First-principles data

Task: estimate the GGA-PBE result for Er3O4I (space group Cmcm).
Answer: density ρ 8.20 g cm⁻³ and decomposition energy (negative if stable) 26 meV atom⁻¹

Task: estimate the r²SCAN result for AgRe2O8 (space group P-4m2).
Answer: density ρ 4.53 g cm⁻³ and cohesive energy per atom 5.04 eV atom⁻¹

Q: What does r²SCAN give for TlBiP2S6 (space group P21)?
A: The density ρ is 4.44 g cm⁻³, the decomposition energy (negative if stable) is -11 meV atom⁻¹ and the cohesive energy per atom is 3.32 eV atom⁻¹.

Experimentally, TlCdF3 (perovskite (cubic), Pm-3m) has a density of 7.309 g/cm³ (298 K, X-ray).
Task: estimate the r²SCAN result for thallium cadmium fluoride (space group Amm2).
Answer: density ρ 7.21 g cm⁻³, decomposition energy (negative if stable) 6 meV atom⁻¹ and cohesive energy per atom 3.41 eV atom⁻¹

Q: What does r2SCAN+rVV10 give for FeCoPt2 (space group Pmmn)?
A: The density ρ is 15.60 g cm⁻³, the decomposition energy (negative if stable) is 19 meV atom⁻¹, the cohesive energy per atom is 5.81 eV atom⁻¹ and the total density of states (TDOS) at E_F is 0.46 per eV per atom.

Q: What does r²SCAN give for BaCrHO2 (space group P4/mmm)?
A: The density ρ is 6.08 g cm⁻³ and the cohesive energy per atom is 4.75 eV atom⁻¹.

Q: What does r2SCAN+U give for Fe7O8 (space group Immm)?
A: The density ρ is 5.45 g cm⁻³.

Q: What does r2SCAN+U give for dibarium ferrite (space group Ama2)?
A: The density ρ is 5.71 g cm⁻³.

Task: estimate the r²SCAN result for BaPb2F6 (space group P3).
Answer: density ρ 7.49 g cm⁻³, decomposition energy (negative if stable) 21 meV atom⁻¹ and cohesive energy per atom 4.52 eV atom⁻¹

Experiment gives K2Sn(OH)6 (trigonal, R-3) a density of 3.197 g/cm³.
Q: What does r2SCAN+rVV10 give for K2Sn(OH)6 (space group R32)?
A: The density ρ is 3.14 g cm⁻³, the decomposition energy (negative if stable) is 43 meV atom⁻¹ and the cohesive energy per atom is 3.88 eV atom⁻¹.

Task: estimate the GGA-PBE result for Ta2VO3 (space group Imma).
Answer: density ρ 10.73 g cm⁻³, decomposition energy (negative if stable) 49 meV atom⁻¹, cohesive energy per atom 7.14 eV atom⁻¹ and total density of states (TDOS) at E_F 0.69 per eV per atom

Q: What does r²SCAN give for CoSbAs (space group Cc)?
A: The density ρ is 8.00 g cm⁻³, the decomposition energy (negative if stable) is 56 meV atom⁻¹, the cohesive energy per atom is 3.54 eV atom⁻¹ and the total density of states (TDOS) at E_F is 0.07 per eV per atom.

Task: estimate the GGA-PBE result for BaAl2 (space group P4/nmm).
Answer: density ρ 3.61 g cm⁻³, decomposition energy (negative if stable) -1 meV atom⁻¹, cohesive energy per atom 3.17 eV atom⁻¹ and total density of states (TDOS) at E_F 0.31 per eV per atom

Q: What does r²SCAN give for GaZrTe (space group P4/nmm)?
A: The density ρ is 7.26 g cm⁻³, the cohesive energy per atom is 4.37 eV atom⁻¹ and the total density of states (TDOS) at E_F is 0.42 per eV per atom.

Q: What does r²SCAN give for BaFeN2 (space group Cmce) (non-spin-polarized)?
A: The density ρ is 5.93 g cm⁻³, the cohesive energy per atom is 4.58 eV atom⁻¹ and the total density of states (TDOS) at E_F is 0.801 per eV per atom.

Q: What does GGA-PBE give for RbLa2FeTe5 (space group I4/mcm)?
A: The density ρ is 5.73 g cm⁻³, the decomposition energy (negative if stable) is 128 meV atom⁻¹, the cohesive energy per atom is 3.95 eV atom⁻¹ and the total density of states (TDOS) at E_F is 0.14 per eV per atom.

Q: What does GGA-PBE give for BeCO3 (space group P-6)?
A: The density ρ is 1.12 g cm⁻³ and the cohesive energy per atom is 5.99 eV atom⁻¹.

Q: What does r2SCAN+U give for Sr2CoFeO6 (space group P4_2/mnm)?
A: The density ρ is 5.62 g cm⁻³, the decomposition energy (negative if stable) is 33 meV atom⁻¹ and the total density of states (TDOS) at E_F is 0.17 per eV per atom.

Q: What does GGA-PBE give for TiNi3 (space group R-3m)?
A: The density ρ is 7.90 g cm⁻³, the decomposition energy (negative if stable) is 7 meV atom⁻¹, the cohesive energy per atom is 5.37 eV atom⁻¹ and the total density of states (TDOS) at E_F is 0.25 per eV per atom.

Q: What does r²SCAN give for BeB2C2 (space group Imm2)?
A: The density ρ is 2.31 g cm⁻³ and the cohesive energy per atom is 6.39 eV atom⁻¹.

Q: What does GGA-PBE give for TiNbSi (space group P-62m)?
A: The density ρ is 5.85 g cm⁻³, the decomposition energy (negative if stable) is -21 meV atom⁻¹, the cohesive energy per atom is 6.29 eV atom⁻¹ and the total density of states (TDOS) at E_F is 0.69 per eV per atom.

Q: What does r²SCAN give for Cs2Rb2PtAg2 (space group I2_12_12_1)?
A: The density ρ is 4.74 g cm⁻³ and the cohesive energy per atom is 1.96 eV atom⁻¹.

Q: What does r²SCAN give for LiZn2InSe4 (space group Pc)?
A: The density ρ is 4.84 g cm⁻³, the decomposition energy (negative if stable) is 7 meV atom⁻¹ and the cohesive energy per atom is 3.07 eV atom⁻¹.

Q: What does r2SCAN+U give for potassium tetratungstate (space group Fmm2)?
A: The density ρ is 6.87 g cm⁻³ and the decomposition energy (negative if stable) is 75 meV atom⁻¹.